[HSE06 on r2SCAN geometries] a-InGaZnO4 obtained at a quenching rate of 3 K ps⁻¹, In atom (bonded to 6 O; 3.94 Å from the defect) at an O vacancy (charge 0; the missing O was bonded to 2 In and 1 Ga; nearest metals Ga at 1.6 Å, In at 1.8 Å, In at 2.4 Å, Ga at 3.3 Å and Zn at 3.4 Å) (remark: such values missed their lab check, which had only other elements; a learned potential made the glass): ¹¹⁵In NQCC (C_Q) = 156 MHz